DFT results

* tetragonal PbBeSb$_2$ (I$\bar{4}$2d, tetragonal), +1% biaxial strain parallel to (100): r2SCAN volume 29.7 Å³/atom
* Ag2GeTeO6 (R3): MACE-MPA-0 (machine-learned potential) volume 13.5 Å³/atom
* cubic perovskite YbCsCl$_3$: SevenNet-0 (machine-learned potential) volume 32.0 Å³/atom
* tetragonal PtRuCaSi$_2$ (I$\bar{4}$m2, tetragonal): HSE06 volume 16.7 Å³/atom
* orthorhombic Ga$_3$ZnGe$_4$ (Imm2, orthorhombic): PBEsol volume 18.1 Å³/atom
* rhombohedral ordered In$_{0.25}$Al$_{0.75}$As$_{0.25}$Sb$_{0.75}$ (R3m, rhombohedral): PBEsol volume 28.8 Å³/atom
* cubic RuWTa$_2$ (Fm$\bar{3}$m, cubic): AM05 volume 15.9 Å³/atom
* triclinic Pb$_3$SnBa$_2$O$_6$ (P1, triclinic): BEEF-vdW volume 23.4 Å³/atom